* LiSbS2 (Pnma): MACE-MPA-0+D3(BJ) (machine-learned potential) (remark: without LO-TO splitting) top optical phonon 414 cm⁻¹
* triclinic Al7 As2 N3 Sb2 (P1, #1): SevenNet-l3i5 (machine-learned potential) (remark: without LO-TO splitting) top optical phonon 497 cm⁻¹
* triclinic C26H17F2NO4 (P-1, #2), at 6 GPa: SevenNet-0+D3(BJ) (machine-learned potential) (remark: without LO-TO splitting) top optical phonon 3449 cm⁻¹
* tetragonal ordered KBr0.5I0.5 (P4/mmm, #123): LDA (remark: without LO-TO splitting) top optical phonon 152 cm⁻¹
* BaSr3Au4Pb4 (C2/m): SevenNet-l3i5 (machine-learned potential) (remark: without LO-TO splitting) top optical phonon 106 cm⁻¹
* cubic Br3 Hg1 K1 (Pm-3m, #221): PBEsol (remark: without LO-TO splitting) top optical phonon 158 cm⁻¹
* tetragonal Fe6 In2 N1 (P4/mmm, #123): PET-OMat-S (machine-learned potential) (remark: without LO-TO splitting) top optical phonon 501 cm⁻¹
* triclinic C8H6I4 (P-1, #2), at 1.5 GPa: PET-OMAD-S+D3(BJ) (machine-learned potential) (remark: without LO-TO splitting) top optical phonon 3065 cm⁻¹
* monoclinic C7H3F2Sb (P21/m, #11): rVV10 (remark: without LO-TO splitting) top optical phonon 3169 cm⁻¹
* La2P4O8BrCl (I4/mmm): MACE-MPA-0 (machine-learned potential) (remark: without LO-TO splitting) top optical phonon 547 cm⁻¹
* MnNbZn6 (P4/mmm): HSE06 (remark: without LO-TO splitting) top optical phonon 231 cm⁻¹
* orthorhombic Al3 Ir2 Rh4 Sn3 (Pmmm, #47): PBEsol (remark: without LO-TO splitting) top optical phonon 340 cm⁻¹
* orthorhombic Ag1 Ge4 La2 Ni1 (Amm2, #38): SevenNet-0 (machine-learned potential) (remark: without LO-TO splitting) top optical phonon 248 cm⁻¹
* Ni3As2Te2 (C2/m): PET-OMat-S (machine-learned potential) (remark: without LO-TO splitting) top optical phonon 230 cm⁻¹
* Cs2K2ZrSe4 (C222): SevenNet-0+D3(BJ) (machine-learned potential) (remark: without LO-TO splitting) top optical phonon 252 cm⁻¹
* Nb7Ru (Im-3m): HSE06 (remark: without LO-TO splitting) top optical phonon 246 cm⁻¹